Simulation summary

When the Fe-Al compound Fe$_{5}$Al$_{6}$ (Immm) (double counting: fixed, kelvin: 600) is calculated with r2SCAN+DMFT at 600 K with a fixed double counting, paramagnetic, the band gap of the paramagnetic state from DMFT is 0.0 eV and the largest long-lived local moment along one axis in paramagnetic DMFT is 1.61 μB.